Calculated properties

Formula, Symmetry, Functional, Result
Ca3Rh2Ag, P4/mmm, r²SCAN, worst-axis ρ0λ 23.0 ×10⁻¹⁶ Ω m²
BaRhGa2, Cmcm, r²SCAN, worst-axis ρ0λ 31.1 ×10⁻¹⁶ Ω m²
Rh2GeSb, Pmn2_1, r²SCAN, worst-axis ρ0λ 55.5 ×10⁻¹⁶ Ω m²
La4GeSbN, Cmcm, r2SCAN+rVV10, worst-axis ρ0λ 64.7 ×10⁻¹⁶ Ω m²; current spin polarization 9 %
Ti5AuZn6, Immm, r²SCAN, worst-axis ρ0λ 67.8 ×10⁻¹⁶ Ω m²; current spin polarization -5 %
Y4NiPd3, Pmm2, r²SCAN, worst-axis ρ0λ 29.8 ×10⁻¹⁶ Ω m²
Pd2V3TeS6, P-62m, r²SCAN, worst-axis ρ0λ 60.3 ×10⁻¹⁶ Ω m²
Ce3Nd4SmN8, R-3m, r²SCAN, worst-axis ρ0λ 39.7 ×10⁻¹⁶ Ω m²
La5Ru2Sn, I4/mcm, r²SCAN, worst-axis ρ0λ 28.0 ×10⁻¹⁶ Ω m²
Pd5Te2, C2/c, r²SCAN, worst-axis ρ0λ 24.3 ×10⁻¹⁶ Ω m²
La6Sb5Se, C2/m, r2SCAN+rVV10, worst-axis ρ0λ 47.3 ×10⁻¹⁶ Ω m²
CsCuRu2O8, R-3, r2SCAN+U, worst-axis ρ0λ 323 ×10⁻¹⁶ Ω m²; current spin polarization 100 %
La4PtSn8, Pmm2, r²SCAN, worst-axis ρ0λ 118 ×10⁻¹⁶ Ω m²
La5RhS4, I4/mmm, r2SCAN+rVV10, worst-axis ρ0λ 36.6 ×10⁻¹⁶ Ω m²
Sn3Bi8, P-1, r2SCAN+rVV10, worst-axis ρ0λ 16.5 ×10⁻¹⁶ Ω m²
YRhPt2Ge2, P-3m1, r²SCAN, worst-axis ρ0λ 30.4 ×10⁻¹⁶ Ω m²